1. E-phase TiNiSi: RPBE density of states within about 0.4 eV of the Fermi level 0.558 states/eV per atom
2. GaAlB2N4 in Amm2, +2% uniaxial strain along [100], other dimensions held: SevenNet-l3i5+D3(BJ) (machine-learned potential) energy relative to the unstrained cell 5.255 meV/atom, uniaxial stress, positive in tension 9.927 GPa